First-principles data

MgRh₂Pb [Pmma, No. 51]; DFT-r2SCAN; net magnetic moment: 0.00 μB per atom
TaGaAs [P4/nmm, No. 129]; DFT-r2SCAN; net magnetic moment: 0.00 μB per atom
Si₃₂C₃₁ [P4̄2m, No. 111]; DFT-HSE06; net magnetic moment: 0.00 μB per atom
Ca3Ir8Ge4As4 [P4/mmm]; DFT-PBEsol; net magnetic moment: 0.00 μB per atom
Sr2NiO4 [Pbam]; DFT-r2SCAN; net magnetic moment: 0.00 μB per atom
W₇Te₂S₁₂ [Cm, No. 8]; vdW-DF3-opt2; net magnetic moment: 0.00 μB per atom
Fe6Al7 [R-3m]; DFT-r2SCAN; net magnetic moment: 0.00 μB per atom
Zr3Al2 [P42/mnm]; DFT-r2SCAN (remark: the magnetic order is undecided); net magnetic moment: 0.05 μB per atom
CoIrZnAl [F4̄3m, No. 216]; DFT-r2SCAN; net magnetic moment: 0.00 μB per atom
Ti₄Nb₂InB₁₀S₂ [P6̄m2, No. 187]; DFT-r2SCAN; net magnetic moment: 0.00 μB per atom
Lu₂Se₃ [R3̄m, No. 166]; r2SCAN+D4; net magnetic moment: 0.00 μB per atom
Re₃B [Cmcm, No. 63]; DFT-r2SCAN; net magnetic moment: 0.00 μB per atom
Nb₄Sn₂C₃ [P3̄m1, No. 164]; DFT-r2SCAN; net magnetic moment: 0.00 μB per atom
LiHgBO₃ [P6̄, No. 174]; DFT-r2SCAN; net magnetic moment: 0.00 μB per atom
Na₂GaTeO₄F₃ [Imma, No. 74]; DFT-r2SCAN; net magnetic moment: 0.00 μB per atom
Ba₃WO₆ [P2₁/c, No. 14]; r2SCANh; net magnetic moment: 0.00 μB per atom
TlAg₂Zn₂(AsO₄)₃ [C2/c, No. 15]; DFT-r2SCAN; net magnetic moment: 0.00 μB per atom
Mn₃V₂O₈ [P4₃32, No. 212]; DFT-HSE06; net magnetic moment: 0.00 μB per atom
BiNi₂O₂(PO₄) [Cmcm, No. 63]; r2SCAN+U; net magnetic moment: 0.00 μB per atom
Bi₄Ga₂O₉ [P2₁/c, No. 14]; DFT-r2SCAN; net magnetic moment: 0.00 μB per atom
MgS [Pnma, No. 62]; DFT-r2SCAN; net magnetic moment: 0.00 μB per atom
Ba₂Pt [P4₂/mnm, No. 136]; DFT-r2SCAN; net magnetic moment: 0.00 μB per atom
BaSn₂TeSe₂ [P3̄m1, No. 164]; r2SCAN+rVV10; net magnetic moment: 0.00 μB per atom
W₄B₇N₇S₈ [P6̄, No. 174]; DFT-r2SCAN; net magnetic moment: 0.00 μB per atom
Ti₄SiB₆ [P6̄m2, No. 187]; DFT-r2SCAN; net magnetic moment: 0.00 μB per atom
NbZnGaAl [I-4m2]; DFT-r2SCAN; net magnetic moment: 0.00 μB per atom
TaSe3 [P21/m]; r2SCAN+D4; net magnetic moment: 0.00 μB per atom
K₅Mo₄SbO₁₆ [C2/c, No. 15]; DFT-r2SCAN; net magnetic moment: 0.00 μB per atom
TlDyO₂ [R3̄m, No. 166]; DFT-HSE06 (remark: 4f moments left out); net magnetic moment: 0.00 μB per atom
CaCu₂In [Fm3̄m, No. 225]; DFT-r2SCAN; net magnetic moment: 0.00 μB per atom
La5W2O12 [C2/m]; r2SCAN+U (remark: the magnetic order is undecided); net magnetic moment: 0.05 μB per atom
Ir₂Ga₂Ge [P3̄m1, No. 164]; DFT-r2SCAN; net magnetic moment: 0.00 μB per atom